Simulation summary

Ca3Al3TaSi2O14 (P321)
functional: DFT (r2SCAN)
highest polar longitudinal frequency: 1054 cm-1

AgNO₃ (lunar caustic) (R3c)
functional: DFT (r2SCAN)
highest polar longitudinal frequency: 1420 cm-1

Pt₂NiMgO₆ (Cmmm)
functional: r²SCAN+U
highest polar longitudinal frequency: 757 cm-1

TiRb₃F₇ (P4/mbm)
functional: DFT (r2SCAN)
highest polar longitudinal frequency: 658 cm-1

Cu₂Ba₃Rb₂Sb₂S₁₀ (C2/m)
functional: r²SCAN and r²SCAN+rVV10
highest polar longitudinal frequency: 414 cm-1

MgCs₂Cl₄ (Pnma)
functional: r²SCAN and r²SCAN+rVV10
highest polar longitudinal frequency: 409 cm-1

ZrAg₄S₄ (I-42m)
functional: DFT (r2SCAN)
highest polar longitudinal frequency: 394 cm-1

Sr(NO₃)₂ (strontium dinitrate) (Fdd2)
functional: DFT (r2SCAN)
highest polar longitudinal frequency: 1546 cm-1

Ta₂MnS₆ (P-1)
functional: r²SCAN+U+rVV10 and HSE06
highest polar longitudinal frequency: 428 cm-1

Ge2SiSe4 (P21/c)
functional: r²SCAN and r²SCAN+rVV10
highest polar longitudinal frequency: 449 cm-1

V₃IrO₉ (C2/c)
functional: r²SCAN+U
highest polar longitudinal frequency: 976 cm-1

GaLaTeO₆ (P-31c)
functional: DFT (r2SCAN)
highest polar longitudinal frequency: 739 cm-1